Computed values

- AgAu2Mg2(100) [P4/mbm, no. 127], t_film = 11.2 Å: HSE06 hybrid DFT work function 3.88 eV
- ZnNaKO2(110) [C2/c, no. 15], t_film = 9.7 Å: GGA-PBEsol electron affinity 1.44 eV
- ScY4S4 [I4/m, no. 87], In substitutional on Sc (In_Sc), 1/4 substitution: BEEF-vdW (remark: doubtful: it includes the strain energy of another functional's geometry) substitution energy 1.89 eV
- MgSn4ZnO6 [Cm]: r2SCAN meta-GGA mean electron mass 0.53 electron masses
- ZrHf3S2Se6, neutral vacancy on the Se sublattice (V_Se) (site 6 of 6) in a sheet, 36-atom supercell, elemental reference states: DFT-LDA (remark: doubtful: it includes the strain energy of another functional's geometry) defect formation energy 2.84 eV
- GaIn6ScN8 [Pm, no. 6], neutral vacancy on the In sublattice (V_In) (site 5 of 6), 32-atom supercell, elemental reference states: SevenNet-l3i5 (machine-learned potential) defect formation energy 6.20 eV
- Co5Mo(10-10) [P-62m, no. 189], t_film = 3.8 Å: r2SCAN meta-GGA net moment 1.69 μB per atom
- MoTa(110) [P4mm, no. 99], t_film = 4.5 Å: r2SCAN meta-GGA (remark: doubtful) density of states within about 0.2 eV of the Fermi level 1.219 states/eV per atom
- W2InCuO8 [P2, no. 3]: HSE06 hybrid DFT calculated widest gap near the Fermi level 1.660 eV, calculated gap between filled and empty levels 1.660 eV
- Zr4Ir4Si3Ge [Pm]: r²SCAN+rVV10 density of states within about 0.4 eV of the Fermi level 0.504 states/eV per atom, energy of mixing from ZrIrGe and ZrIrSi in the Pnma structure -2.065 meV/atom
- NiPd2 [Immm, no. 71]: r2SCAN meta-GGA lattice constant a 2.730 Å, lattice constant b 3.631 Å, lattice constant c 8.282 Å, density 10.99 g/cm³, mean distance to the nearest neighbour 2.629 Å, shortest distance between two atoms 2.629 Å
- NiAs-type TiS(11-20), t_film = 4.8 Å: HSE06 hybrid DFT density of states within about 0.2 eV of the Fermi level 0.375 states/eV per atom
- IrCs2ClBr5(100) [I4mm, no. 107], t_film = 3.7 Å: HSE06 hybrid DFT ionization potential 6.70 eV
- Z-phase CrTaN(100), t_film = 4.5 Å: PET-OMat-S (machine-learned potential) surface energy 2.85 J/m²
- ScLuLa2O6(11-20) [P3m1, no. 156], t_film = 7.4 Å: HSE06 hybrid DFT surface energy 0.83 J/m²
- Sc2YN(11-20) [R-3m, no. 166], t_film = 9.7 Å: GGA-PBEsol calculated band gap 0.00 eV
- Sn5Cu2AgAu4 [P3m1, no. 156], Zn substitutional on Au (Zn_Au) (site 2 of 4), 1/12 substitution: r²SCAN+SOC (remark: doubtful: it includes the strain energy of another functional's geometry) substitution energy 0.45 eV
- Cr2NbSe6, neutral vacancy on the Se sublattice (V_Se) (next to 1 Cr and 2 Nb) in a sheet, 27-atom simulation cell: GGA-PBEsol height between the outermost atoms 3.439 Å, mean outward shift of the defect site's first shell of neighbours 0.445 Å, largest shift of a host atom 0.654 Å
- PdSeS [P3m1, no. 156]: r²SCAN+D3(BJ) volume 18.4 Å³ per atom
- Zn4CdSeTe4 [Cm, no. 8], Sb substitutional on Cd (Sb_Cd), 1/5 substitution: DFT-LDA net spin moment of the cell 0.976 μB, largest spin moment on one atom 0.619 μB
- MoTa4(100) [I4/m, no. 87], t_film = 18.2 Å: r²SCAN+D3(BJ) work function 4.02 eV
- MgLaCuP2 [P3m1]: r2SCAN meta-GGA lattice constant a 4.144 Å, lattice constant c 6.915 Å
- Cu5Sn [F-43m]: r²SCAN+D3(BJ)-ATM density of states within about 0.4 eV of the Fermi level 0.371 states/eV per atom
- Al2YLa(110) [P4/mmm, no. 123], t_film = 15.5 Å: r2SCAN meta-GGA density of states within about 0.2 eV of the Fermi level 0.448 states/eV per atom
- AlTlFr2F6 [Fm-3m, no. 225]: r²SCAN+D3(BJ) energy of formation -3.20 eV per atom
- Ni2SeS3 [P-3m1, no. 164], two-dimensional structure, 2-layer slab: r²SCAN+D3(BJ) density of states within about 0.2 eV of the Fermi level 0.403 states/eV per atom
- AlNb12Si5C6 [P-62m, no. 189]: WC (remark: doubtful: it includes the strain energy of another functional's geometry) energy of formation -0.63 eV per atom
- HgAg2Br4(101) [I-42m, no. 121], t_film = 5.4 Å: HSE06 hybrid DFT surface energy 0.07 J/m²
- HfCs2BrI5 [I4mm, no. 107], neutral H in an interstitial position (H_i), 36-atom simulation cell: AM05 largest spin moment on one atom 0.249 μB
- Ti3MoC3 [Cmcm], (001) surface, 10.7 Å film: PET-OMAD-S (machine-learned potential) surface energy 2.01 J/m²
- RuLa2Ca(100) [C2/m, no. 12], t_film = 6.3 Å: r²SCAN+SOC work function 2.72 eV
- MoTa5Hf2C6 [P1, no. 1], neutral vacancy on the Ta sublattice (V_Ta) (site 4 of 5), 28-atom simulation cell: r²SCAN+SOC density of states within about 0.4 eV of the Fermi level 0.307 states/eV per atom